DFT results

r2SCAN+rVV10 gives the reaction O-H* + GeCl4 → O-GeCl3* + HCl on amorphous Si2N2O with 1.7 NH2, 3.4 OH and 3.4 NH per nm² (1.18 nm² cell) (remark: this method missed its lab check on barriers; includes a surface proton's move; its edge-sharing tetrahedra may be unusually reactive; one patch of a glass that a learned potential made; the slab has a lower form) an activation barrier from the adsorbed state of 0.80 eV.
HSE06-D3(BJ)//r2SCAN+rVV10 predicts that the etch step (*O)SiCl3 + HF(g) → *OH + SiCl3F(g) (HF breaking the last Si-O back bond; once the site has reacted with 2 HCl) on amorphous SiO2 with 4.1 OH per nm² (at the Si that starts bonded to O at 1.61, Cl at 2.01, Cl at 2.03 and Cl at 2.04 Å, whose 1.61 Å bond breaks, 1.45 nm² cell) (remark: r2SCAN+rVV10 missed its lab check on barriers; one patch of a glass that a learned potential made; one site of one small amorphous model; the surface is metastable, as it has a lower form) has an activation energy from the adsorbed state of 1.49 eV, a saddle-point energy relative to the separated-reactant asymptote of 0.89 eV and a backward activation energy E_a,b (adsorbed products as reference) of 1.21 eV.
optB88-vdW//r2SCAN+rVV10 gives the reaction O-H* + Mo(NtBu)2(NMe2)2 → O-Mo(NtBu)2(NMe2)* + HNMe2 (Mo(NtBu)2(NMe2)2 = bis(tert-butylimido)bis(dimethylamido)molybdenum) on amorphous TiO2 film surface with an areal OH density of 4.1/nm² (1.46 nm² cell) (remark: r2SCAN+rVV10 missed its lab check on barriers; a lower path may exist; one patch of a glass that a learned potential made) an activation barrier from the adsorbed state of 0.23 eV and a ΔE‡ relative to the separated reactants of -1.59 eV.
r2SCAN+rVV10 gives the reaction PH3(g) → PH2* + H* (dissociative adsorption; PH2 goes to the Si rest atom and H to the Si adatom) at an adatom and the nearest rest atom (bare Si and bare Si) on clean Si(111)-(2×2) with adatoms (1.54 nm² cell) (remark: this method missed its lab check on barriers; the path was followed in a higher electronic state; the surface has already gained unpaired spins) an activation energy from the adsorbed state of 0.22 eV.
rev-vdW-DF2//r2SCAN+rVV10 gives the reaction AsH3(g) + Cl* → AsH2* + HCl(g) (exchange with a surface group; the molecule's H atom bonds to the surface group's Cl atom, and the rest of the molecule stays on the surface) at a surface In atom on otherwise bare InP(001)(2×4) mixed-dimer surface (a neighbouring P bears H, 2.77 nm² cell) (remark: not checked against measurements; the barrier may be largely the molecule's release from another site) an activation energy from the adsorbed state of 0.79 eV, a ΔE_TS with reactants at infinite separation as reference of 0.38 eV, an energy barrier of the reverse surface reaction, from adsorbed products of 0.02 eV and an overall kinetic barrier for reaction and desorption (largest cumulative climb between any state and a later one) of 1.06 eV.
ωB97M-V//r2SCAN+rVV10 with a CCSD(T) cluster correction gives the reaction N-H* + ZrCl4 → N-ZrCl3* + HCl (first ligand exchange) on β-Si3N4(0001) surface with 6.0 NH2/nm² and 6.0 NH/nm² (1.50 nm² cell) (remark: r2SCAN+rVV10 missed its lab check on barriers; a higher saddle may lie on the way; other bonds change too) an activation energy from the adsorbed state of 0.90 eV and an overall kinetic barrier for reaction and desorption (largest cumulative climb between any state and a later one) of 1.11 eV.
rev-vdW-DF2//r2SCAN+rVV10 predicts that the reaction SiMe3Cl → SiMe3* + Cl* (SiMe3Cl = chlorotrimethylsilane) on W(110) (clean surface) (1.13 nm² cell) (remark: r2SCAN+rVV10 missed its lab check on barriers) has an activation barrier from the adsorbed state of 0.48 eV and a ΔE‡ relative to the separated reactants of -0.18 eV.
rev-vdW-DF2//r2SCAN+rVV10 gives the reaction SiH3CH3(g) → SiH3* + CH3* (dissociative adsorption) at neighbouring atoms of two dimers in one row (bare Ge and bare Ge) on otherwise H-passivated Si(001)-2×1 surface (2.36 nm² cell) (remark: r2SCAN+rVV10 missed its lab check on barriers) an activation energy from the adsorbed state of 1.19 eV, a ΔE_TS with reactants at infinite separation as reference of 0.63 eV, a barrier for the reverse reaction of 2.43 eV and an E_a,overall (largest energy increase from any state to a later one) of 1.19 eV.
r2SCAN+rVV10 gives the ligand transfer F* + SiCl(CH3)3 → Cl* + SiF(CH3)3, which hands Cl to a top Hf atom (originally bonded to 6 F) on HfF4(100) slab (1.52 nm² cell) (remark: this method missed its lab check on barriers) an activation energy from the adsorbed state of 1.00 eV, a saddle-point energy relative to the separated reactants of -0.13 eV, a transition-state energy relative to the adsorbed products of 1.00 eV and an overall barrier height with desorption, max(E_j − E_i) for state j after state i of 1.00 eV.
optB88-vdW//r2SCAN+rVV10 predicts that the reaction triazole → C2H2N3* + H* (by N-H scission, with the H going to the surface's N; triazole = 1,2,4-triazole) on bare TiN(100) (1.16 nm² cell) (remark: r2SCAN+rVV10 missed its lab check on barriers) has an activation barrier from the adsorbed state of 0.32 eV and a ΔE‡ relative to the separated reactants of -0.79 eV.
r2SCAN+rVV10 gives the reaction O-H* + AlMe3 → O-AlMe2* + CH4 (first ligand exchange) on hydroxylated monoclinic HfO2(001), with 7.6 bridging OH per nm² (1.06 nm² cell) (remark: this method missed its lab check on barriers) an activation energy from the adsorbed state of 0.50 eV, a saddle-point energy relative to the reactant asymptote of -1.36 eV and a reverse energy barrier from the product state before desorption of 1.31 eV.
r2SCAN+rVV10 gives the reaction BuSH → C4H9S* + H* (by C-H scission; BuSH = butanethiol) on Ru(0001) (clean surface) (1.01 nm² cell) (remark: this method missed its lab check on barriers) an activation barrier from the adsorbed state of 0.50 eV and a ΔE‡ relative to the separated reactants of -1.59 eV.
r2SCAN+rVV10 predicts that the reaction N2H4 → NH2* + NH2* (dissociative adsorption) on clean (110) surface of Mo (1.12 nm² cell) (remark: this method missed its lab check on barriers) has an activation energy from the adsorbed state of 0.40 eV, a ΔE_TS with reactants at infinite separation as reference of -1.49 eV and a barrier for the reverse reaction of 3.12 eV.
RPBE//r2SCAN+rVV10 predicts that the reaction F* + H* → HF(g) (recombinative desorption) at an atom of a step's edge and the lower terrace's nearest (Si-F and C-H) on otherwise H-covered 4H-SiC(000-1) with bilayer steps (2.62 nm² cell) (remark: r2SCAN+rVV10 missed its lab check on barriers; a state with two lone dangling bonds may have a lower, spin-polarized form; the saddle may be that of another motion) has a reaction barrier of 4.53 eV, an energy barrier of the reverse surface reaction, from adsorbed products of 0.03 eV and an overall kinetic barrier for reaction and desorption (largest cumulative climb between any state and a later one) of 4.53 eV.
rev-vdW-DF2//r2SCAN+rVV10 predicts that the ligand transfer Cl* + H(Me2amd) → Me2amd* + HCl (Me2amd = N,N'-dimethylacetamidinate), which hands Me2amd to a top Mg atom (originally bonded to 5 Cl) on MgCl2(10-14) slab (1.56 nm² cell) (remark: r2SCAN+rVV10 missed its lab check on barriers; a lower path may exist; the saddle may be that of another motion) has an activation energy from the adsorbed state of 2.04 eV, a saddle-point energy relative to the separated reactants of 0.69 eV and a transition-state energy relative to the adsorbed products of 0.25 eV.
rev-vdW-DF2 on r2SCAN+rVV10 geometries predicts that the reaction Si-N + NH3 → Si-NH2 + H-N of one molecule with one Si-N bond in amorphous SiOCN containing 11 atomic percent hydrogen (modeled as Si40O40N18C10H14) (at one 1.77 Å bond picked as typical, with the attacked Si bonded to 1 O, 2 N and 1 C, and the leaving N to 3 Si at angles of 107° and 122° to the bond) (remark: barely checked against measurements; the glass is a bond-switching model; other bonds change too; probably about 0.2 eV too low, to judge by coupled cluster on molecules; includes the molecule's move from another atom, where it may react more easily; leaves out any barrier to the bond's final parting) has a barrier height from the molecule's lowest-energy configuration adjacent to the bond of 1.92 eV.
rev-vdW-DF2//r2SCAN+rVV10 predicts that the reaction Mo(C6H6)2 → C12H11Mo* + H* (by C-H scission) on bare C54-TiSi2(001) (1.57 nm² cell) (remark: r2SCAN+rVV10 missed its lab check on barriers; a lower, reacted state exists; the saddle may be that of another motion; the slab has a lower form) has an activation barrier from the adsorbed state of 1.46 eV.
rev-vdW-DF2//r2SCAN+rVV10 gives the reaction SiMe3(NMe2) → SiMe3* + NMe2* (SiMe3(NMe2) = (dimethylamino)trimethylsilane) on Cu(110) (clean surface) (1.08 nm² cell) (remark: r2SCAN+rVV10 missed its lab check on barriers; a lower path may exist) an activation barrier from the adsorbed state of 1.51 eV and a ΔE‡ relative to the separated reactants of 0.59 eV.
rev-vdW-DF2//r2SCAN+rVV10 gives the etch step CH3F(g) → CH3 (on 1 N) + F (on 1 Ga) (CH3F breaking its C-F bond) on pristine GaN(10-10) (0.99 nm² cell) (remark: not checked against measurements) an activation energy from the adsorbed state of 1.13 eV, a saddle-point energy relative to the separated-reactant asymptote of 0.60 eV and a reverse activation barrier of 3.30 eV.
r2SCAN+rVV10 gives the etch step *Al + *OH + HBr(g) → *Al-Br + H2O(g) (HBr turning OH into H2O) on hydroxylated α-Al2O3(1-102), with 4.1 terminal OH and 4.1 bridging OH per nm² (1.22 nm² cell) (remark: not checked against measurements; no saddle was found) a barrier height measured from the initial state of the reaction path of 0.00 eV.
rev-vdW-DF2//r2SCAN+rVV10 predicts that the reaction O-HfCl3* + H2O → O-HfCl2(OH)* + HCl (co-reactant's ligand exchange; following O-H* + HfCl4 → O-HfCl3* + HCl; the grafted Hf is bonded to two O and one OH of the surface) on amorphous Ta2O5 with 4.7 OH per nm² (1.27 nm² cell) (remark: r2SCAN+rVV10 missed its lab check on barriers; a lower path may exist; one patch of a glass that a learned potential made; other bonds change too; the barrier may be largely the molecule's release from another site) has an activation energy from the adsorbed state of 0.73 eV, a ΔE_TS with reactants at infinite separation as reference of -0.07 eV, a reverse barrier relative to an intermediate state of 0.68 eV and an overall kinetic barrier for reaction and desorption (largest cumulative climb between any state and a later one) of 1.10 eV.
rev-vdW-DF2//r2SCAN+rVV10 gives the reaction N (adatom) + Ge (top layer) → N (top layer) + Ge (adatom) (an adatom's exchange into the top layer) on clean germanium (001) surface with a 2×1 reconstruction (2.56 nm² cell) (remark: not checked against measurements; its electronic state is in doubt) an activation barrier relative to an intermediate of 0.16 eV, a reverse barrier relative to an intermediate state of 0.44 eV and an E_a,overall (largest energy increase from any state to a later one) of 0.37 eV.